Formula; Space group; Case; Functional; Remark; Result
InGaZnO₄ (amorphous); -; "Zn atom (neighbours O at 1.92, 1.96, 2.11 and 2.20 Å; nearest metal Ga at 2.78 Å; 2.53 Å from the defect) at interstitial H (charge +1; as a hydroxyl; nearest metals Zn at 2.4 Å, Zn at 2.5 Å, Zn at 2.5 Å, In at 2.7 Å and Ga at 2.9 Å)"; LAK ΔSCF on r2SCAN geometries; "not checked against measurements; a learned potential made the glass; without the cell's charged background, about 0.2 eV higher per unit of positive charge"; ΔEB(Zn 2p) with respect to the pristine-film Zn average 0.43 eV
amorphous InGaZn₄O₇ with an amorphous Al₂O₃ overlayer; -; "Zn atom (bonded to 3 O at 1.84 to 1.95 Å; 1.8 Å from the defect's centre; 1.6 Å into the amorphous InGaZn4O7 from the interface) at an O vacancy with added 2 H (charge +4; 0.1 Å into the amorphous InGaZn4O7 from the interface) in a stack"; HSE06 ΔSCF; "atoms' shifts narrowly missed their lab check; one small model of the interface; includes a wider rearrangement of the stack; the passivant doesn't stay bonded at the defect"; Zn 2p core-level shift with respect to the mean binding energy in the interior of a-InGaZn₄O₇ without the defect 2.24 eV
amorphous In-Ga-Zn-O (In:Ga:Zn = 4:2:3); -; "Zn atom (neighbours O at 1.94, 1.96 and 2.24 Å; H at 1.61 Å; nearest metal Zn at 2.57 Å; 1.61 Å from the defect) at interstitial H (charge -1; as H on metal; nearest metals Zn at 1.6 Å, Zn at 2.0 Å, Ga at 2.5 Å, In at 3.2 Å and In at 3.2 Å)"; HSE06 ΔSCF on r2SCAN geometries; "not checked against measurements; a learned potential made the glass; usually not the lowest form at this charge; without the cell's charged background, about 0.2 eV higher per unit of positive charge"; ΔEB(Zn 2p) with respect to the pristine-film Zn average -0.02 eV
amorphous In-Ga-Zn-O (In:Ga:Zn = 1:3:6); -; "Zn atom (with a share of the trapped electrons; neighbours O at 1.98, 2.04 and 2.08 Å; nearest metal Zn at 2.71 Å; 1.64 Å from the defect) at an O vacancy (charge 0; the missing O was bonded to 1 In and 2 Zn; nearest metals Zn at 1.6 Å, Zn at 1.7 Å, In at 1.9 Å, Zn at 3.0 Å and Zn at 3.0 Å)"; HSE06 ΔSCF on r2SCAN geometries; "not checked against measurements; a learned potential made the glass"; ΔEB(Zn 2p) with respect to the pristine-film Zn average 0.30 eV
amorphous In-Zn-O with In:Zn = 1:2; -; "Zn atom (neighbours O at 1.94, 1.95 and 1.96 Å; H at 1.78 Å; nearest metal Zn at 3.12 Å; 1.78 Å from the defect) at an O vacancy holding two H (charge 0; as two H on metals; the missing O was bonded to 4 In; nearest metals In at 2.3 Å, In at 2.6 Å, In at 2.6 Å, In at 2.8 Å and Zn at 3.0 Å)"; r2SCAN ΔSCF; "not checked against measurements; a learned potential made the glass"; ΔEB(Zn 2p) with respect to the pristine-film Zn average 0.11 eV
amorphous In-Ga-Zn-O (In:Ga:Zn = 1:1:4); -; "Zn atom (neighbours O at 1.84, 1.88 and 1.90 Å; nearest metal Zn at 2.79 Å; 2.88 Å from the defect) at interstitial H (charge +1; as a hydroxyl; nearest metals Zn at 2.3 Å, Ga at 2.5 Å, Zn at 2.5 Å, In at 2.6 Å and Zn at 2.9 Å)"; HSE06 ΔSCF on r2SCAN geometries; "not checked against measurements; a learned potential made the glass; includes a lasting rearrangement of the glass; without the cell's charged background, about 0.2 eV higher per unit of positive charge"; ΔEB(Zn 2p) with respect to the pristine-film Zn average 0.86 eV
amorphous In-Zn oxide (In:Zn = 1:3); -; "metal with a share of the trapped electrons at an O vacancy holding one H (charge -1; with two electrons trapped on metals)"; r2SCAN ΔSCF; "not checked against measurements; a learned potential made the glass; without the cell's charged background, about 0.2 eV higher per unit of positive charge; most sites may ionize in a larger cell; some sites include a lasting rearrangement of the glass; most sites are probably less stable than at charge +1"; "Zn 2p core-level shift (CLS) averaged over the 4 sites with 2 O as bonded neighbours and referenced to the mean Zn binding energy in the defect-free film 0.36 eV; Zn 2p core-level shift (CLS) averaged over the 6 sites with 3 O as bonded neighbours and referenced to the mean Zn binding energy in the defect-free film -0.07 eV"
amorphous Ga-Zn oxide (Ga:Zn = 1:1); -; "Zn atom (neighbours O at 1.95, 2.05 and 2.15 Å; H at 1.56 Å; nearest metal Ga at 3.05 Å; 1.56 Å from the defect) at an O vacancy holding two H (charge 0; as two H on metals; the missing O was bonded to 2 Ga and 2 Zn; nearest metals Ga at 1.9 Å, Zn at 2.3 Å, Zn at 2.7 Å, Zn at 3.0 Å and Ga at 3.0 Å)"; HSE06 ΔSCF on r2SCAN geometries; "not checked against measurements; a learned potential made the glass"; ΔEB(Zn 2p) with respect to the pristine-film Zn average -0.19 eV
wurtzite ZnO; P63mc; K on Zn's site, charge -1, atom: Zn with 4 O at 1.98 to 2.04 Å, 5.0 Å from the defect; r2SCAN ΔSCF; such values missed their lab check, which had only other elements; "Zn 2p core-level binding energy shift from the defect-free crystal -0.40 eV; initial-state term of ΔEB(Zn 2p) (defective minus perfect crystal) -0.48 eV; final-state contribution to the Zn 2p core-level shift relative to the perfect crystal 0.08 eV"
amorphous In-Ga-Zn-O (In:Ga:Zn = 1:2:1); -; "Zn atom (neighbours O at 1.93, 1.99, 2.05 and 2.08 Å; nearest metal Ga at 2.88 Å; 2.45 Å from the defect) at interstitial H (charge +1; as a hydroxyl; nearest metals Ga at 2.4 Å, Ga at 2.4 Å, Zn at 2.4 Å, Ga at 2.7 Å and Zn at 2.8 Å)"; LAK ΔSCF on r2SCAN geometries; "not checked against measurements; a learned potential made the glass; without the cell's charged background, about 0.2 eV higher per unit of positive charge"; ΔEB(Zn 2p) with respect to the pristine-film Zn average 0.25 eV